Calculated properties

| Crystal | Symmetry | System | Method | Result |
|---|---|---|---|---|
| Ga4NbO8 | #12 | - | r2SCAN meta-GGA | magnetization M 0.00 μB/atom |
| Na4CdP2 | R-3m | - | r2SCAN meta-GGA | compression modulus 26 GPa |
| monoclinic CaGa2O4 | - | - | an optimally tuned hybrid (PBE-based) | tuned fraction of short-range exact exchange 28.9 %; spread of the WF selected for tuning 1.04 Å² |
| Ti6AlSb | Pm-3 | (111) surface | DFT (PBEsol) | work function Φ 3.71 eV |
| NbS | #187 | (21-31) slab | r2SCAN meta-GGA | γ_surf 1.08 J/m² |
| Zr3C2N | #164 | (10-12) slab | r2SCAN meta-GGA | work function Φ 3.05 eV |
| Ga2SiTe | #122 | - | an optimally tuned hybrid (PBE-based, with a spin-orbit correction) | theoretical direct–fundamental bandgap difference (optimally tuned hybrid functional) 0.17 eV |
| marcasite-type NiSe2 | Pnnm | - | r2SCAN meta-GGA | modulus of rigidity (G) 49 GPa; Young modulus 122 GPa |